Compound & Case & Theory & Remark & Result \\
\hline
(001)-oriented silicon with a clean 2×1 surface & reaction AlCl3(g) → AlCl2* + Cl* (dissociative adsorption; the two halves go to the two atoms of one dimer) at whichever two nearby dimer atoms give the lowest path (bare Si and bare Si), 2.36 nm² cell & HSE06-D3(BJ)//r2SCAN+rVV10 & its k-points omit Γ, so the gap may be too wide; the saddle may be that of another motion & calculated electronic gap of the thin slab model with its surface states in the TS structure 0.99 eV \\
bare Ag(111) & ordered monolayer of the thiol C7H8S (R-SH → RS* + ½ H2, R = benzyl), 3.47 molecules per nm², 1 per cell & BEEF-vdW on rev-vdW-DF2 geometries & this kind of calculation missed its lab check; without the metal adatoms that real thiolates bind; such changes were mostly too negative & work-function modification Δϕ due to the coating -0.69 eV \\
decomposition of adsorbed SiH2Cl2 to adsorbed SiHCl2 and adsorbed H on silicon-terminated C54 TiSi2(111) with 5.9 preadsorbed iodine atoms per square nanometer & 1.36 nm² cell & harmonic transition-state theory on RPBE//rev-vdW-DF2 & the surface itself rearranges; an adsorbed state may be short-lived; the layer has a lower arrangement that the search missed; counts from the reactant's rearranged layer; the top may be too high, as its layer is in a higher form than the reactant's & 300 °C reverse rate constant per site at unit coverages, log10(k/s⁻¹) 9.6 \\
hydroxylated α-cristobalite SiO2(101) (single silanols, 4.9 OH/nm²) & band of the C-C stretch of CH bonded to two C and Hf (mixed with the bend of CH bonded to two C and Hf; C-C stretch of CH3 bonded to C; the 3rd highest in wavenumber of 3 such; 2 modes per cell) at the reacting site after the step O-H* + Hf(MeCp)2Me(OMe) → O-Hf(MeCp)2Me* + MeOH, 1.6 nm² cell & rev-vdW-DF2 & such values missed their lab check in r2SCAN+rVV10; the product may have lower forms & intensity-weighted average harmonic wavenumber 1244 cm⁻¹ \\